Computed values

Calculations on YRuZn2 (space group I4/mmm) with HSEsol yield a computed band gap of 0.00 eV.
Calculations on CaZnCN (space group P4/nmm) with DFT (r2SCAN) yield a formation energy of -0.32 eV/atom.
With AM05, we obtain for NbSiC2 (space group P63mc) a density of states within about 0.2 eV of the Fermi level of 0.438 states/eV per atom.
Calculations on ScRhAu2 (space group P4/mmm) (-3% uniaxial strain along [110]) with PET-MAD-S 1.6 (machine-learned potential) yield a lowest optical phonon at the zone centre (negative if imaginary) of 92.33 cm⁻¹.